KBaPO4 (Pnma) by r²SCAN -> B_0 61 GPa
CuY₃O₆(11̄0) surface (P1̄, triclinic) by r2SCAN+U -> VBM depth below vacuum 6.2 eV
dilithium disulfide (P4₂/mnm, tetragonal) by r²SCAN -> B_0 33 GPa
GeSeS (P21/c), temperature: 300, mass of: Se, mass: 127.6 by Boltzmann equation in r2SCAN+D4, with Se's mass set to 127.6 -> average lattice thermal conductivity at room temperature (BTE, r2SCAN) with the atomic mass of one element changed 2.17 W/mK, largest eigenvalue of κ_lat (r2SCAN, phonon BTE, T = 300 K, one element's mass altered) 3.63 W/mK, lattice thermal conductivity along the least conductive direction at room temperature (BTE, r2SCAN, one element's atomic mass modified) 0.85 W/mK, κ_lat anisotropy ratio (max/min) at room temperature from the r2SCAN phonon BTE with mass substitution on a single element 4.29, r2SCAN BTE isotope-pure κ_ph at room temperature, averaged over directions, with one element assigned a different mass 2.26 W/mK, mean phonon Γ/ω at room temperature (r2SCAN BTE, atomic mass of one species altered) 0.90 %
BaMn₂P₂O₈ (R3̄, rhombohedral) by r2SCAN+U -> shear elastic modulus 42 GPa, Young's modulus 104 GPa
GaNb₄C₂(130) surface (Cmcm, orthorhombic) by r²SCAN -> specific surface energy 2.1 J m-2
inverse spinel magnesium indium oxide (Imma, orthorhombic) by HSE -> calculated direct gap E_g^dir 2.97 eV, calculated band gap with SOC 2.97 eV
Cd₂MgSe₂S (Cmc2₁, orthorhombic) by the study of doping limits (r2SCAN, against HSE06's band edges) -> p-type doping limit above the VBM -0.02 eV, n-type doping limit (E_CBM − E_F) -0.63 eV
VGa₂O₄ (Imma, orthorhombic) by r2SCAN+U -> r2SCAN+U BTE phonon MFP at 50% thermal conductivity accumulation at room temperature 118.2 nm, four-phonon contribution to the total scattering rate of heat-carrying phonons at room temperature (BTE, r2SCAN+U) 3.1 %, fraction of bulk lattice thermal conductivity retained at a grain size of 50 nm (300 K, r2SCAN+U) 36.1 %
spinel cobalt ferrite (Fd3̄m, cubic) by r²SCAN -> calculated E_gap 0.0 eV
A-type yttria (P3̄m1, trigonal) by r²SCAN -> magnetization M 0.0 Bohr magnetons per atom
OsY₆O₁₂ (R3̄, rhombohedral) by r²SCAN -> crystallographic density D_x 5.93 g/cc, energy above the convex hull of competing phases -17 meV atom⁻¹, cohesive energy per atom 6.84 eV atom⁻¹